{"formula": "Ta2CSeTe", "sg": "P3m1", "xc": "LDA", "electronic DOS in a window of about ±0.2 eV centered on the Fermi energy [states/eV per atom]": 0.173}
{"formula": "rhombohedral FeRbF6", "sg": "R-3m, no. 166", "xc": "LAK", "remark": "doubtful", "effective mass of electrons [m0]": 5.92}
{"formula": "Sr2CoPd3Ge4", "sg": "P-4m2", "xc": "PET-OMat-S (machine-learned potential)", "bulk modulus [GPa]": 83}
{"formula": "triclinic C20H16Br2", "sg": "P-1, no. 2", "case": "+1.6% (001) biaxial strain, out-of-plane dimension fixed", "xc": "HSE06+D3", "theoretical min. direct gap [eV]": 4.371, "energy relative to the unstrained structure [meV atom⁻¹]": -0.004, "average in-plane stress (tensile positive) [GPa]": 0.299}